First-principles data

Task: estimate the G0W0@r2SCAN + r2SCAN relaxation energies result for Ru_i in zinc-blende boron phosphide (remark: a lower state may be missing; less sure for a partly filled d or f shell; a charge may not be stable; an unsure finite-size correction; not converged with the cell's size; not checked against measurements).
Answer: transition level above valence band (+2/+1) 0.12 eV

Task: estimate the r2SCAN on r2SCAN+rVV10 geometries result for the reaction Si-O + NH3 → Si-NH2 + H-O of one molecule with one Si-O bond in amorphous phase of Si2N2O (representative scissile bond of 1.64 Å, attacked Si center bearing 1 O and 3 N, departing O 2-fold coordinated by Si with a bond angle of 114°) (remark: barely checked against measurements; a learned potential made the glass; other bonds change too; probably about 0.2 eV too low, to judge by coupled cluster on molecules; includes the molecule's move from another atom, where it may react more easily; the attacked bond doesn't fully break).
Answer: activation barrier (from the molecule's lowest state beside the bond) 2.49 eV

Task: estimate the PBE0-D3(BJ) result for gaseous [Al(iPr)3]2.
Answer: dipole moment 0.84 D, HOMO energy -6.40 eV, calculated HOMO-LUMO gap 6.09 eV, zero-point energy 1476.9 kJ/mol, standard entropy at 298 K 778 J/(mol K) and harmonic wavenumber of the strongest infrared band 3011 cm-1

Q: What does r2SCAN+rVV10 give for a vacuum-separated HfO2 (001) slab containing 6 cation planes and constructed from the antipolar orthorhombic structure (space group Pbca) (indexing cell: 10.0 × 5.2 × 5.0 Å, surface substitution: O → 2 F, count on each face: 2 per 52 Å² cell) (remark: not checked against measurements)?
A: The mean bond length of F bound to 1 cation (at the surface) is 1.90 Å, the mean Bader charge of F bound to 1 cation (at the surface) is -0.68 e, the mean bond length of F bound to 2 cations (at the surface) is 2.13 Å, the mean Bader charge of F bound to 2 cations (at the surface) is -0.77 e, the mean bond length of O bound to 3 cations (at the surface) is 2.10 Å and the mean Bader charge of O bound to 3 cations (at the surface) is -1.30 e.

Q: What does harmonic transition-state theory on r2SCAN+rVV10//rev-vdW-DF2 give for the loss of one F atom from adsorbed Al(C2H5)F to the Al/Ni-terminated NiAl(110) surface, leaving Al(C2H5)* and F* (remark: the same calculation in rev-vdW-DF2 missed its lab check on barriers)?
A: The log10 of the forward rate constant in s⁻¹ (200 °C) is 4.2, the log10 of the forward rate constant in s⁻¹ (300 °C) is 5.7, the log10 of the forward rate constant in s⁻¹ (400 °C) is 6.8 and the log10 of the backward rate constant in s⁻¹ (300 °C, per site at unit coverages) is 12.8.

Q: What does r²SCAN give for H substituting for O in a W(110)/monoclinic HfO2(010)/W(110) stack (distance to the outermost electrode plane 1.5 Å, interface 1, neighbours: 1 Hf, 2 W, sheet density 9.4×10¹³ cm⁻²) (remark: one site in one model; includes another atom's leaving its site)?
A: The number of Bader electrons that the electrode gains from the defect is 0.45, the length of the H atom's shortest bond, to W is 1.85 Å and the Bader charge of the H atom is -0.58 e.

Task: estimate the transition-state theory on optB88-vdW//r2SCAN+rVV10 result for the reaction O-[C4H12NSi]* + Ru(EtCp)2 → O-Ru(EtCp)* + [C4H12NSi]EtCp (Ru(EtCp)2 = bis(ethylcyclopentadienyl)ruthenium) at a full inhibitor layer of bis(dimethylamino)dimethylsilane (bound by SiMe2(NMe2)2 + H* → SiC4H12N* + C2H7N; 2.1 per nm²), less one molecule per cell, on amorphous SiO2 with 4.1 OH per nm² (1.45 nm² cell, gas at 10 Pa) (remark: not checked against measurements; a higher saddle may lie on the way; an unconfirmed saddle; one patch of a glass that a learned potential made; the reference layer relaxed to a lower form; the slab has a lower form; with estimated vibrations).
Answer: log10 of the rate constant of the reaction from the adsorbed state in s⁻¹ (250 °C) -26.7

Task: estimate the RPBE on r2SCAN+rVV10 geometries result for single Ti atom on free-standing ML 1H-MoS2 with one empty S column (remark: not checked against measurements).
Answer: barrier to pass through the sheet from where it lands 3.79 eV

Task: estimate the LAK on r2SCAN geometries result for an In atom (bonded to 5 O at 2.04 to 2.20 Å) in In2O3 (amorphous) (pristine structure from quench run 1) (remark: such values missed their lab check, which had only other elements; a learned potential made the glass).
Answer: quadrupole coupling C_Q of ¹¹⁵In -226 MHz

Task: estimate the r²SCAN result for Al/Sc-terminated L12 Al3Sc(210) with a flat, clean surface (primitive surface cell).
Answer: relaxation of the top interlayer spacing (negative if it contracts) -21.3 %

Task: estimate the HSE06 result for missing O atom with F added, near the boundary of amorphous HfO2 on amorphous Al2O3 (0.1 Å from interface 1 on the amorphous Al2O3 side) (remark: one site in one model; shallow levels aren't counted).
Answer: stable charge across the gap of amorphous HfO2 1 e

Q: What does PBEsol on HSE06 geometries give for the model's 2 O atoms bonded to two Zn, one Ga and one Hf in the amorphous InGaZn4O7 in a stack of amorphous HfO2/amorphous InGaZn4O7 heterostructure (remark: atoms' shifts narrowly missed their lab check; one small model of the interface)?
A: The mean initial-state O 1s binding-energy shift (relative to the mean line inside the amorphous InGaZn4O7) is 0.00 eV, the lowest initial-state O 1s binding-energy shift (relative to the mean line inside the amorphous InGaZn4O7) is -0.05 eV and the highest initial-state O 1s binding-energy shift (relative to the mean line inside the amorphous InGaZn4O7) is 0.06 eV.